Calculated properties

r2SCAN+D3(BJ) gives PdTeI2 in P21/m a density of electronic states g(E) within roughly 0.4 eV on either side of the Fermi level of 0.181 states/eV per atom.
rev-vdW-DF2 predicts that a Mo_Ni (q = 0) center in cubic MoNi₃ intermetallic in Pm3̄n, no. 223 (32-atom supercell, Ni-rich conditions) (remark: doubtful: it includes the strain energy of another functional's geometry) has a formation energy of 1.84 eV.